Simulation summary

According to RPBE//rev-vdW-DF2, the dissociation of Ru(acac)3* into Ru(acac)2* and acac* on Ru(10-15) with 10.6 preadsorbed B atoms per nm² (1.69 nm² cell, acac: acetylacetonate) (remark: the surface itself rearranges; the program warned about an electronic state; the search may have missed a lower arrangement of the layer; DFT didn't follow the whole path) has an intrinsic activation energy of the surface step, from the adsorbed reactant of 0.82 eV.

According to rev-vdW-DF2, the H-transfer step from adsorbed CH<sub>2</sub>CHCHCH<sub>2</sub> to the Ir(100) surface, CH<sub>2</sub>CHCHCH<sub>2</sub>* → CH<sub>2</sub>CHCHCH* + H* (remark: this method missed its lab check) has an intrinsic activation energy of the surface step, from the adsorbed reactant of 0.37 eV and an E<sub>a</sub>,app (from the gas-phase reactant) of -2.68 eV.

At the optB88-vdW//rev-vdW-DF2 level, the reaction NiCp2* → Ni(cyclo[CCHCHCHCH])(Cp)* + H* on Ni/Si-terminated NiSi(111) precovered with 7.8 Ni per nm² (slab cell with a surface area of 1.54 nm²) (remark: the same calculation in rev-vdW-DF2 missed its lab check on clean surfaces' barriers; an adsorbate's ring lies on the surface, and has nearly left its metal; the barrier may be far too high, as the path may not begin at the reactant's lowest pose) shows an intrinsic activation energy of the surface step, from the adsorbed reactant of 1.29 eV.

At the RPBE//rev-vdW-DF2 level, the reaction HI* → H* + I* on Mo/Si-terminated tetragonal MoSi2(110) shows an intrinsic activation energy of the surface step, from the adsorbed reactant of 0.15 eV and an E<sub>a</sub>,app (from the gas-phase reactant) of -0.10 eV.

According to optB88-vdW//rev-vdW-DF2, the reaction MoH2Cp2* → MoH2(cyclo[CCHCHCHCH])(Cp)* + H* on Mo(110) precovered with 4.6 H per nm² (slab cell with a surface area of 1.75 nm²) (remark: the same calculation in rev-vdW-DF2 missed its lab check on clean surfaces' barriers; an adsorbate's ring lies on the surface, and has nearly left its metal) has an intrinsic activation energy of the surface step, from the adsorbed reactant of 0.98 eV.

According to RPBE//rev-vdW-DF2, the reaction Rh(EtCp)(chd)* → Rh(cyclo[C(CHCH3)CHCHCHCH])(chd)* + H* on Rh(100) (chd: 1,3-cyclohexadiene) (remark: the reactant is unbound in this method, so this means little) has an intrinsic activation energy of the surface step, from the adsorbed reactant of 0.38 eV.

According to RPBE//rev-vdW-DF2, the reaction Al(acac)Cl* → Al(acac)* + Cl* on Al/Cu-terminated θ-CuAl2(101) (acac: acetylacetonate) (remark: the top lies below the separated reactants or products) has an intrinsic activation energy of the surface step, from the adsorbed reactant of -0.17 eV.

At the optB88-vdW//rev-vdW-DF2 level, dissociative splitting of N<sub>2</sub>(ads) to 2 N(ads) over Si-terminated Mo<sub>5</sub>Si<sub>3</sub> (110) (remark: the same calculation in rev-vdW-DF2 missed its lab check) shows an intrinsic activation energy of the surface step, from the adsorbed reactant of 1.36 eV and an E<sub>a</sub>,app (from the gas-phase reactant) of 0.87 eV.

According to rev-vdW-DF2, the C<sub>2</sub>H<sub>4</sub>* → CH<sub>2</sub>CH* + H* step on Al-terminated D0₂₃-ZrAl<sub>3</sub>(110) (remark: this method missed its lab check) has an intrinsic activation energy of the surface step, from the adsorbed reactant of 1.25 eV and an E<sub>a</sub>,app (from the gas-phase reactant) of 0.22 eV.

At the r2SCAN+rVV10//rev-vdW-DF2 level, cyclo[CH(SiI<sub>2</sub>)CHCHCHCH]* → cyclo[CH(SiI)CHCHCHCH]* + I* on the Si-terminated ZrSi<sub>2</sub>(021) surface (axes c < a < b) (remark: the same calculation in rev-vdW-DF2 missed its lab check; the saddle is mainly another motion than the bond's breaking) shows an intrinsic activation energy of the surface step, from the adsorbed reactant of 0.12 eV.

At the optB88-vdW//rev-vdW-DF2 level, Ni(C<sub>2</sub>H<sub>4</sub>)Cl(ads) → NiCl(ads) + C<sub>2</sub>H<sub>4</sub>(ads) on Ni<sub>2</sub>Al<sub>3</sub>(10-11) with Al termination (remark: the same calculation in rev-vdW-DF2 missed its lab check; a bond is so stretched that an adsorbate may be little more than its pieces; the barrier may be too low, as DFT didn't follow the whole path) shows an intrinsic activation energy of the surface step, from the adsorbed reactant of 0.67 eV.

At the rev-vdW-DF2 level, the reaction CH2N* → HCN* + H* on Al/Ru-terminated RuAl(110) (remark: this method missed its lab check) shows an intrinsic activation energy of the surface step, from the adsorbed reactant of 0.79 eV.